gaseous Co(acac)(C2H4)⁺, quartet, cation of: (acetylacetonato)(ethylene)cobalt; ωB97M-V//ωB97X-D3(BJ); electronic energy of the doublet relative to the quartet 0.49 eV
amorphous HfO2 with a surface OH density of 6.7 nm⁻², C atom (bonded to 3 H and C; one of 3 alike) of intact adsorbed tBuNH2, surface concentration Γ = 0.84 nm⁻²; r2SCAN ΔSCF on r2SCAN+rVV10 geometries (remark: not checked against measurements; one small patch, and a learned potential made the glass); core-level C 1s binding-energy shift (relative to C bonded to 3 H and C in gaseous tBuNH2) -0.83 eV; initial-state part of the C 1s shift (relative to C bonded to 3 H and C in gaseous tBuNH2) 0.39 eV; final-state (screening) part of the C 1s shift (relative to C bonded to 3 H and C in gaseous tBuNH2) -1.22 eV
4H-SiC (space group P63mc), Ga on Si's site next to vanadium (V, which isn't a vacancy) on Si's site, 4H polytype, charge -1, spin 1/2, on the hexagonal site of Si and the quasi-cubic site of Si, about Cs symmetry; DD-PBE0 on HSE06 geometries; total spin population on the C atoms -0.05 electrons; total spin population on the Ga atoms 0.00 electrons; total spin population on the Si atoms 0.07 electrons; total spin population on the V atoms 0.98 electrons
fluorine at the Σ27 (115)[1-10] symmetric tilt boundary in face-centered cubic copper, 1 solute atom per 1.00 nm²; RPBE (remark: the same calculation in r2SCAN missed its lab check); lowest segregation energy, referenced to a substitutional site in bulk Cu (negative values favour segregation) -0.31 eV
amorphous Ga-Zn oxide (Ga:Zn = 1:1), O atom (bonded to 1 Ga and 3 Zn; 3.43 Å from the defect) at interstitial H (charge -1; as H on metal; nearest metals Zn at 1.7 Å, Zn at 1.7 Å, Ga at 2.6 Å, Ga at 3.0 Å and Zn at 3.4 Å); r²SCAN (remark: not checked against measurements; a learned potential made the glass; the structure isn't a minimum in HSE06; usually not the lowest form at this charge; without the cell's charged background, about 0.2 eV higher per unit of positive charge; with the core hole its sign may differ); initial-state O 1s core-level shift (CLS) from the mean O binding energy in the defect-free film 0.71 eV; ΔEB(O 1s, initial state) with respect to the same site in the defect-free cell 0.25 eV
cubic yttria (space group Ia-3, cubic), defect pair of Si substituting for Y and N substituting for O (Si_Y–N_O), charge +2, on the Y site with 6 O at 2.25 to 2.33 Å, atom: N with 1 O at 1.60 Å, 1 Si at 1.74 Å and 2 Y at 2.41 to 3.05 Å, part of the defect; r2SCAN ΔSCF (remark: such values missed their lab check); N 1s core-level binding energy shift relative to substitutional N on the O site in charge state -1 4.40 eV; N 1s initial-state CLS vs. N_O (q = -1) 3.77 eV; final-state contribution to the N 1s core-level shift relative to N on the O site in charge state -1 0.63 eV
formation of Rh(CO)4 and HF from RhH(CO)4 and a free F atom via gas-phase abstraction; CCSD(T)//ωB97X-D3(BJ) (remark: the same calculation in ωB97M-V missed its lab check on transition metals' reaction enthalpies); ΔH of reaction at 298 K -273.5 kJ/mol
amorphous In-Ga oxide (In:Ga = 1:5), Ga atom (bonded to 4 O; 2.63 Å from the defect) at interstitial H (charge -1; as H on metal; nearest metals Ga at 1.5 Å, Ga at 2.2 Å, Ga at 2.6 Å, Ga at 3.2 Å and Ga at 3.3 Å); r²SCAN (remark: not checked against measurements; a learned potential made the glass; usually not the lowest form at this charge; without the cell's charged background, about 0.2 eV higher per unit of positive charge; with the core hole its sign may differ); initial-state Ga 1s core-level shift (CLS) from the mean Ga binding energy in the defect-free film -0.18 eV; ΔEB(Ga 1s, initial state) with respect to the same site in the defect-free cell 0.07 eV
a bilayer of PtSSe (Se-Pt-S from the bottom) on PtS2 in AbC AcB stacking, sites lettered from the bottom, anions in capitals, strained to a common lattice; rev-vdW-DF2 in Quantum ESPRESSO on VASP's geometries (remark: not checked against measurements; a Janus layer's step is sensitive to this code's pseudopotentials); electrostatic potential offset between vacuum plateaus (top minus bottom) -355.8 mV
NH2/NH-terminated β-Si3N4(0001) (6.0 NH2/nm², 6.0 NH/nm²), etch step (*N)2(*NH)SiH + HF(g) + H2O(g) → (*N)2(*NH)SiF + H2(g) + H2O(g) (HF replacing H, with H2O as the proton's relay), in-plane cell area of 1.50 nm²; r2SCAN+rVV10 (remark: not checked against measurements); energy of co-adsorption of both molecules prior to reaction (exothermic negative) -1.44 eV
trigonal diniobium nitride (space group P-31m, trigonal), Ga interstitial (Ga_i); RPBE on r2SCAN geometries (remark: not checked against measurements; it pushes an atom of N off its site); solution energy of Ga relative to bulk Ga 4.46 eV
an extra Pt atom in organosilicate glass (SiCOH) with CH2 as a quarter of its bridges, charge +1, Fermi level at mid-gap, mean over cells' lowest sites; r²SCAN (remark: not checked against measurements; the glass is a bond-switching model); solution energy referenced to bulk Pt 4.25 eV; solution energy relative to a free platinum atom -1.42 eV
Al(CH3)2 adsorbed on Al/Sc-terminated Al3Sc(111) precovered with 4.3 N(CH3)2 per nm², 1.16 nm² cell; rev-vdW-DF2; shortest bond between an Al atom of the adsorbate and an Al atom of the surface 2.80 angstrom; minimum bond length from adsorbed-species aluminum to surface scandium 3.01 angstrom; minimum bond length from adsorbed-species carbon to surface scandium 2.69 angstrom; minimum bond length from adsorbed-species hydrogen to surface scandium 2.25 angstrom; longest Al-C bond length in the adsorbate 2.01 angstrom; longest C-H bond length in the adsorbate 1.11 angstrom
P substituting for Ti at the (101) twin boundary in C54 TiSi2, 1.24 solute atoms per nm², with a the shortest axis and c the longest; LAK + Landauer transport (remark: the same calculation in r2SCAN missed its lab check on pure metals' clean boundaries; may not be converged); segregation-induced change in GB specific resistance 0.362 fΩ m²; specific resistance (resistance × area) 1.33 fΩ m²; 1 − T̄ (T̄ = mean electron transmission probability) 46.2 %; areal Landauer conductance 0.3482 ×10¹⁵ S/m²
aqueous [Ba(C10H12N2O8)(H2O)2]²⁻, roughly dodecahedral, singlet, ligand bound by 2 amine N and 4 carboxyl O; ligand, in any protonation state: ethylenediaminetetraacetate; B3LYP-D4/C-PCM with no outer waters; highest harmonic vibrational frequency 3846 cm-1
near-interface In_As in the HfO2/In-terminated InAs(001) system, 5.0 Å into the InAs from interface 2, the lower cation-terminated (001) face of InAs against HfO2, at a site bonded to 4 In; HISS (remark: one site in one model; the same calculation in HSE06 missed its lab check); spacing of the (q/q−1) and (q+1/q) charge transition levels, U_eff = ε(q/q−1) − ε(q+1/q), at q = +1 0.29 eV; spacing of the (q/q−1) and (q+1/q) charge transition levels, U_eff = ε(q/q−1) − ε(q+1/q), at q = 0 0.28 eV; spacing of the (q/q−1) and (q+1/q) charge transition levels, U_eff = ε(q/q−1) − ε(q+1/q), at q = -1 0.37 eV
non-crystalline InGaZnO4, one Kr atom, most stable site in a single supercell, center 1.2 Å from the nearest unperturbed host atom, shortest guest–host distance d(Kr–O) = 2.70 Å, static; r2SCAN+rVV10 (remark: a learned potential made the glass; bonds of the glass change); krypton partial charge from Bader analysis 0.01 e; maximum host-atom displacement 1.85 angstrom; strain energy of the glass network 0.98 eV; residual strain energy E_strain after removing the gas 0.38 eV
non-crystalline In–Ga–Zn oxide with [In]:[Ga]:[Zn] = 4:1:1, O atom (bonded to 4 In; 2.71 Å from the defect) at an O vacancy holding one H (charge -1; as H on metal; the missing O was bonded to 4 In; nearest metals In at 1.8 Å, In at 2.1 Å, In at 2.5 Å, In at 2.5 Å and Ga at 3.4 Å); HSE06 on r2SCAN geometries (remark: such values missed their lab check; a learned potential made the glass; it may ionize in a larger cell; metals trap two of the electrons, and in HSE06 such forms are almost never as stable as charge +1; the sign means little, as η is near 1); ¹⁷O QCC (C_Q) -2.66 MHz
the reaction Ni(CH2CHCH2)(Cp)* → Ni(CH2CHCH2)* + (Cp)* on Ni-terminated δ-Ni2Si(100) (axes b < a < c) precovered with 3.8 Cl per nm², 1.05 nm² cell; harmonic transition-state theory on RPBE//rev-vdW-DF2 (remark: the layer rearranges into a higher form than its reference, and a lower one may exist; close to its periodic image, so may depend on the cell's size; DFT didn't follow the whole path; may be too fast, as any rise to the separated fragments isn't counted; the reactant is unbound in this method, so this means little); log10 k_fwd (s⁻¹) at 200 °C 9.8; log10 k_fwd (s⁻¹) at 300 °C 10.5; log10 k_fwd (s⁻¹) at 400 °C 10.9
amorphous indium gallium zinc oxide (In:Ga:Zn = 3:2:1 in atomic ratio) with interstitial hydrogen, 174-atom model no. 5; r2SCAN + transition-state theory (remark: a learned potential made the glass; not checked against measurements); kinetic isotope effect for diffusion, DH/DD, at 100 °C 3.5; kinetic isotope effect for diffusion, DH/DD, at 200 °C 2.5
m-zirconium dioxide, defect pair of Mg substituting for Zr and Cl substituting for O (Mg_Zr–Cl_O), charge +3, on the O site with 3 Zr at 2.05 to 2.16 Å, atom: O with 1 Cl at 1.65 Å, 1 Mg at 2.18 Å and 2 Zr at 2.28 to 2.72 Å, 1.7 Å from the defect; r²SCAN; net Bader charge on O in the ground state -0.95 e; change in O Bader charge relative to the perfect crystal 0.35 e
Si0.5Ge0.5(100)-(2×1) with one F per dimer atom, etch step F(g) → F (on its neighbour Si), with none of the surface's bonds parted, though Ge-Si is stretched to 3.0 Å (the first reaction of F• near the Si-Si back bond of (*GeF)(*Si)2SiF), near the site: one Si atom starts bonded to Si at 2.35, Ge at 2.39, Ge at 2.40, Ge at 2.40 Å, 1.22 nm² cell; HSE06-D3(BJ)//r2SCAN+rVV10 (remark: not checked against measurements; its electronic state is in doubt; one random arrangement of the alloy); reaction energy ΔEr from the isolated reactants to the product -3.20 eV
elementary step Zr(CH3C(CH2)CH3)Br3* → ZrBr3* + CH3C(CH2)CH3* on Al-terminated D0_23 ZrAl3(110); harmonic transition-state theory on optB88-vdW//rev-vdW-DF2 (remark: the same calculation in rev-vdW-DF2 missed its lab check on barriers; close to its periodic image, so may depend on the cell's size); log10 k_fwd (s⁻¹) at 200 °C 2.0; log10 k_fwd (s⁻¹) at 300 °C 4.0; log10 k_fwd (s⁻¹) at 400 °C 5.5; log10 of the site-normalized backward rate constant in s⁻¹ at unit coverages, 300 °C 6.7
Ir(acac)(CO)2 adsorbed on Ir(211) precovered with 1.6 acac per nm², 1.82 nm² cell, acac: acetylacetonate; rev-vdW-DF2 (remark: the layer rearranges into a higher form than its reference, and a lower one may exist; the layer has a lower arrangement that the search missed; the search may have missed a lower arrangement of the layer); shortest bond between an Ir atom of the adsorbate and an Ir atom of the surface 2.64 angstrom; minimum bond length from adsorbed-species oxygen to surface iridium 2.12 angstrom; minimum bond length from adsorbed-species carbon to surface iridium 1.95 angstrom; longest C-C bond length in the adsorbate 1.50 angstrom; longest C-O bond length in the adsorbate 1.28 angstrom; adsorbate Ir–O bond length 2.15 angstrom
amorphous In-Ga mixed oxide with a molar In-to-Ga ratio of 1:2, In atom (bonded to 5 O; 3.96 Å from the defect) at interstitial H (charge -1; as a hydroxyl; nearest metals Ga at 2.5 Å, In at 2.7 Å, Ga at 3.1 Å, In at 3.2 Å and Ga at 3.2 Å); r²SCAN (remark: not checked against measurements; a learned potential made the glass; the structure isn't a minimum in HSE06; metals trap two of the electrons, and in HSE06 such forms are almost never as stable as charge +1; includes a lasting rearrangement of the glass; without the cell's charged background, about 0.2 eV higher per unit of positive charge; with the core hole its sign may differ); initial-state In 1s core-level shift (CLS) from the mean In binding energy in the defect-free film 0.01 eV; ΔEB(In 1s, initial state) with respect to the same site in the defect-free cell -0.38 eV
amorphous In-Ga-Zn oxide (In:Ga:Zn = 2:3:1), In atom (bonded to 6 O; 3.94 Å from the defect) at an O vacancy with one H 4.2 Å away (charge -1; as H on metal; the missing O was bonded to 2 In and 2 Ga; the metals nearest to the vacant site are In at 1.6 Å, Zn at 1.8 Å, Ga at 1.9 Å, Ga at 3.1 Å and Ga at 3.6 Å); LAK on r2SCAN geometries (remark: such values missed their lab check, which had only other elements; a learned potential made the glass; it may ionize in a larger cell; metals trap two of the electrons, and in HSE06 such forms are almost never as stable as charge +1); ¹¹⁵In nuclear quadrupole coupling constant (C_Q) 213 MHz
Si-Si bond breaking in SiH(OH)-Si by H2O with H3PO4 assistance, edge site, ten-atom Si cage with H termination, (100)-face cluster model, aqueous, 3 extra explicit H2O, [etchant] = 1 M, associative pathway; ωB97M-V/SMD//B3LYP-D4 (remark: this method missed its lab check; the change with temperature is unreliable); overall free-energy barrier ΔG‡ (80 °C, largest climb from the reactants or any earlier minimum) 105.8 kJ/mol; common logarithm of the transition-state theory (TST) rate per bond per second in 1 molar etchant at 80 °C -2.8; overall free-energy barrier ΔG‡ (160 °C, largest climb from the reactants or any earlier minimum) 124.0 kJ/mol; common logarithm of the transition-state theory (TST) rate per bond per second in 1 molar etchant at 160 °C -2.0
amorphous In-Ga-Zn oxide (In:Ga:Zn = 1:2:1), O atom (bonded to 1 In and 2 Ga; 3.17 Å from the defect) at interstitial H (charge -1; as a hydroxyl; nearest metals Zn at 2.2 Å, Ga at 2.2 Å, In at 2.7 Å, Zn at 2.8 Å and Ga at 3.1 Å); r²SCAN (remark: such values missed their lab check; a learned potential made the glass; metals trap two of the electrons, and in HSE06 such forms are almost never as stable as charge +1); ¹⁷O QCC (C_Q) 5.91 MHz; ηQ 0.41
the reaction H2O* → OH* + H* on Si-terminated tetragonal WSi2(112) precovered with 14.5 O per nm², 1.24 nm² cell; harmonic transition-state theory on r2SCAN+rVV10//rev-vdW-DF2 (remark: the same calculation in rev-vdW-DF2 missed its lab check on clean surfaces' barriers; the surface itself rearranges; the layer rearranges into a higher form than its reference, and a lower one may exist; the layer has a lower arrangement that the search missed; may include a further rebuilding of the surface; only an estimate, as no saddle converged); log10 k_fwd (s⁻¹) at 200 °C 2.0; log10 k_fwd (s⁻¹) at 300 °C 4.0; log10 k_fwd (s⁻¹) at 400 °C 5.4
vacant Ga site near the interface of pseudomorphic Al0.25Ga0.75N on GaN(0001), interface 2: N-polar GaN(000-1) in contact with Al0.25Ga0.75N, site 3.5 Å into Al0.25Ga0.75N with 4 N neighbours; HSE (remark: one site in one model; the defect moves or rebonds away from this site; includes a wider rearrangement of the stack; this method missed its lab check); defect transition level (+3/0) above EV of Al0.25Ga0.75N 0.94 eV; EC − Et (+3/0, Al0.25Ga0.75N) 2.78 eV
clean Ge(001)-2×1, band of the bend of GeH bonded to three Ge (one mode per cell) at the reacting site after the step SiH2Cl2(g) → SiHCl2* + H* (at the two atoms of one dimer (bare Ge and bare Ge)), 2.6 nm² cell; r2SCAN+rVV10 (remark: not checked against measurements; the product may have lower forms); infrared intensity I⊥ (per cell, field perpendicular to the surface plane) 0.3 km/mol
aluminum nitride, defect pair of Ti substituting for Al and Ge substituting for Al (Ti_Al–Ge_Al), charge -1, spin 1/2, about Cs symmetry, nucleus: Al with 4 N at 1.86 to 1.90 Å, 3.32 Å from the atom with the most spin, mean of 2 alike; r2SCAN on HSE06 geometries (remark: the isotropic part lacks core polarization); isotropic ²⁷Al HFCC 19.1 MHz; ²⁷Al anisotropic hyperfine constant b (A∥ = a + 2b) 1.32 MHz